Computed values

When a Zn atom (bonded to 3 O; to 4 O without the defect; 1.62 Å from the defect) at an O vacancy (charge 0; the missing O was bonded to 1 Ga and 2 Zn; nearest metals Ga at 1.5 Å, Zn at 1.6 Å, Zn at 1.8 Å, Zn at 2.9 Å and Zn at 3.8 Å) in amorphous Ga-Zn oxide (Ga:Zn = 1:1) is calculated with HSE06 on r2SCAN geometries (remark: such values missed their lab check; a learned potential made the glass), the ⁶⁷Zn NMR quadrupolar coupling parameter C_Q is 17.3 MHz.
When a Zn atom (bonded to 4 O at 1.97 to 2.07 Å) in amorphous In-Zn oxide (In:Zn = 1:2) (defect-free, quenched sample 4) is calculated with r2SCAN with semicore states (remark: such values missed their lab check; a learned potential made the glass), the ⁶⁷Zn NMR quadrupolar coupling parameter C_Q is 26.6 MHz.
When a Zn atom (bonded to 4 O; 2.70 Å from the defect) at interstitial H (charge -1; as a hydroxyl; nearest metals Zn at 2.6 Å, Zn at 2.7 Å, Zn at 2.9 Å, Ga at 3.0 Å and In at 3.2 Å) in amorphous indium gallium zinc oxide with an atomic ratio of In:Ga:Zn = 1:3:6 is calculated with HSE06 on r2SCAN geometries (remark: such values missed their lab check; a learned potential made the glass; it may ionize in a larger cell; metals trap two of the electrons, and in HSE06 such forms are almost never as stable as charge +1), the ⁶⁷Zn NMR quadrupolar coupling parameter C_Q is -11.2 MHz.
We ran LAK on r2SCAN geometries on a Zn atom (neighbours O at 1.94, 1.96, 1.99 and 2.07 Å; nearest metal Zn at 2.76 Å; 2.83 Å from the defect) at interstitial H (charge +1; as a hydroxyl; nearest metals In at 2.5 Å, Zn at 2.5 Å, Zn at 2.6 Å, Zn at 2.8 Å and Zn at 2.8 Å) in In-Zn-O in the amorphous phase (In:Zn at. ratio 1:5) (remark: such values missed their lab check; a learned potential made the glass; includes a lasting rearrangement of the glass) and found that its ⁶⁷Zn NMR quadrupolar coupling parameter C_Q is 17.4 MHz and its electric-field-gradient (EFG) asymmetry η is 0.37.
We ran DFT-r2SCAN on a Zn atom (bonded to 5 O; 3.75 Å from the defect) at an O vacancy (charge 0; the missing O was bonded to 1 In, 1 Ga and 2 Zn; nearest metals Ga at 1.7 Å, Zn at 2.0 Å, In at 2.4 Å, Zn at 2.5 Å and Ga at 3.2 Å) in amorphous In-Ga-Zn oxide (In:Ga:Zn = 3:2:1) (remark: such values missed their lab check; a learned potential made the glass) and found that its ⁶⁷Zn NMR quadrupolar coupling parameter C_Q is -7.6 MHz and its electric-field-gradient (EFG) asymmetry η is 0.81.
We ran HSE06 on r2SCAN geometries on a Zn atom (bonded to 4 O; to 3 O without the defect; 2.41 Å from the defect) at interstitial H (charge -1; as a hydroxyl; nearest metals Zn at 2.4 Å, Zn at 2.4 Å, Zn at 2.7 Å, Zn at 2.8 Å and Zn at 2.9 Å) in amorphous In-Zn oxide (In:Zn = 1:3) (remark: such values missed their lab check; a learned potential made the glass; it may ionize in a larger cell; metals trap two of the electrons, and in HSE06 such forms are almost never as stable as charge +1; includes a lasting rearrangement of the glass) and found that its ⁶⁷Zn NMR quadrupolar coupling parameter C_Q is 28.8 MHz.
When a Zn atom (bonded to 4 O; 2.44 Å from the defect) at interstitial H (charge -1; as a hydroxyl; nearest metals Zn at 2.4 Å, Ga at 2.5 Å, In at 2.6 Å, Zn at 2.7 Å and Zn at 2.7 Å) in amorphous In-Ga-Zn oxide (In:Ga:Zn = 1:4:1) is calculated with DFT-r2SCAN (remark: such values missed their lab check; a learned potential made the glass; it may ionize in a larger cell; metals trap two of the electrons, and in HSE06 such forms are almost never as stable as charge +1), the ⁶⁷Zn NMR quadrupolar coupling parameter C_Q is -43.3 MHz and the electric-field-gradient (EFG) asymmetry η is 0.04.
We ran HSE06 on r2SCAN geometries on a Zn atom (bonded to 4 O; 3.42 Å from the defect) at interstitial H (charge -1; as a hydroxyl; nearest metals Zn at 2.4 Å, Zn at 2.5 Å, Ga at 2.6 Å, Zn at 2.7 Å and Ga at 3.2 Å) in Ga-Zn-O in the amorphous phase (Ga:Zn at. ratio 1:2) (remark: such values missed their lab check; a learned potential made the glass; the structure isn't a minimum in HSE06; metals trap two of the electrons, and in HSE06 such forms are almost never as stable as charge +1; includes a lasting rearrangement of the glass) and found that its ⁶⁷Zn NMR quadrupolar coupling parameter C_Q is 16.5 MHz.